Calculations on cubic Fe$_{13}$Ge$_3$ [Pm-3m] with DFT-PBEsol yield an a of 5.627 Å. In experiments on it, a = 5.763 Å. Calculations on a S-for-Se substitution (SSe) (site 4 of 4) in hexagonal ordered In$_{0.25}$Ga$_{0.75}$Se [P6$_3$mc] (sublattice concentration 1/24) with r2SCAN+D3(BJ) yield an a of 3.807 Å, a cell parameter along the c axis of 32.63 Å, an average distance from the dopant site to its 3 nearest neighbors of 2.369 Å and a lattice volume change on a per-atom basis of -0.517 %. Calculations on a Cd-for-Al substitution (CdAl) in hexagonal Sc$_2$RuAl$_3$ [P6$_3$/mmc] (16.7% Cd doping) with DFT-r2SCAN yield an a of 5.299 Å, a cell parameter along the c axis of 8.636 Å, an average distance from the dopant site to its 6 nearest neighbors of 2.716 Å and a lattice volume change on a per-atom basis of 2.370 %. With DFT-PBEsol, we obtain for orthorhombic CsFeF$_4$ [Pbcm] (remark: not the ground state) an a of 6.451 Å, a lattice constant b of 7.803 Å and a cell parameter along the c axis of 7.882 Å. Calculations on an Au-for-Pd substitution (AuPd) in L12 PdCu$_3$ (sublattice concentration 1/8) with DFT-r2SCAN yield an a of 3.679 Å, an average distance from the dopant site to its 12 nearest neighbors of 2.623 Å and a lattice volume change on a per-atom basis of 0.587 %. Calculations on monoclinic Y$_3$Ag$_8$ [C2/m] with DFT-r2SCAN yield an a of 9.584 Å, a lattice constant b of 4.238 Å, a cell parameter along the c axis of 11.47 Å, a crystallographic density D$_x$ of 8.360 g cm⁻³, an average nearest-neighbour interatomic distance of 2.970 Å and a cell angle beta (conventional cell) of 105.5 °. With DFT-r2SCAN, we obtain for a Hg-for-Ga substitution (HgGa) in hexagonal Ti$_4$GaSiC$_2$ [P-6m2] (sublattice concentration 1/4) an a of 3.070 Å, a cell parameter along the c axis of 13.16 Å, an average distance from the dopant site to its 12 nearest neighbors of 2.972 Å and a lattice volume change on a per-atom basis of 1.247 %. Calculations on a Si-for-Al substitution (SiAl) in cubic Ta$_6$AlGe [Pm-3] (sublattice concentration 1/4) with DFT-r2SCAN yield an a of 5.153 Å, an average distance from the dopant site to its 12 nearest neighbors of 2.836 Å and a lattice volume change on a per-atom basis of -0.557 %. With DFT-r2SCAN, we obtain for a Se-for-N substitution (SeN) (site 6 of 6) in trigonal HfZr$_4$NbN$_6$ [P3m1] (sublattice concentration 1/18) an a of 3.256 Å, a cell parameter along the c axis of 15.98 Å, an average distance from the dopant site to its 6 nearest neighbors of 2.593 Å and a lattice volume change on a per-atom basis of 4.099 %. Calculations on monoclinic Hf$_4$S$_5$Se$_2$Te [Cm] with r2SCAN+D3(BJ) yield an a of 25.23 Å, a lattice constant b of 3.697 Å and a cell parameter along the c axis of 6.405 Å. Calculations on a Cd-for-Ag substitution (CdAg) in tetragonal Ca$_4$MgAg [P4/mmm] (sublattice concentration 1/4) with DFT-r2SCAN yield an a of 3.813 Å, a cell parameter along the c axis of 13.71 Å, an average distance from the dopant site to its 8 nearest neighbors of 3.270 Å and a lattice volume change on a per-atom basis of 0.764 %. With DFT-r2SCAN, we obtain for N substituting for O in SrRuOsO6 [P312] (5.56% N) (remark: doubtful) an a of 5.264 Å, a cell parameter along the c axis of 5.223 Å, an average distance from the dopant site to its 2 nearest neighbors of 1.834 Å and a lattice volume change on a per-atom basis of 0.064 %.